C₁₁H₁₂AgBrN₂ [P1̄, #2] / r2SCAN+rVV10 / me* (DOS) 7.7 mₑ / effective conduction band density of states (300 K) 5.4e+20 per cm³ / energy offset of the second conduction band from the first 0.29 eV / hole effective mass 1.7 mₑ / hole DOS effective mass 3.4 mₑ / effective density of states for holes at room temperature 1.6e+20 per cm³
Ra₃AsBr₃ [Pm3̄m, #221] / r2SCAN+rVV10 / me* (DOS) 1.2 mₑ / effective conduction band density of states (300 K) 3.4e+19 per cm³ / energy offset of the second conduction band from the first 0.00 eV / hole effective mass 0.45 mₑ / hole DOS effective mass 1.2 mₑ / effective density of states for holes at room temperature 3.2e+19 per cm³
LaAmCl4 [C2/c] / r2SCAN+rVV10 / me* (DOS) 3.3 mₑ / effective conduction band density of states (300 K) 1.5e+20 per cm³ / CB1–CB2 separation within the CBM spin channel 0.00 eV / hole effective mass 0.28 mₑ / hole DOS effective mass 2.2 mₑ / effective density of states for holes at room temperature 8.2e+19 per cm³
K₃Tl₃ZrO₈ [R3̄m, #166] / r2SCAN / me* (DOS) 0.37 mₑ / effective conduction band density of states (300 K) 5.7e+18 per cm³ / energy offset of the second conduction band from the first 1.81 eV / hole effective mass 2.1 mₑ / hole DOS effective mass 2.2 mₑ / effective density of states for holes at room temperature 8.3e+19 per cm³